nitrogen substituting for oxygen in amorphous InGaZnO4 generated with a cooling rate of 270 K/ps, charge -1, as a nitride ion, with N bonded to Zn at 1.86 Å, Zn at 1.94 Å, In at 2.05 Å, In at 2.15 Å; r²SCAN (remark: a learned potential made the glass); largest harmonic vibrational wavenumber with only the defect atoms free to move 735 1/cm; Bader charge on that N atom -1.51 e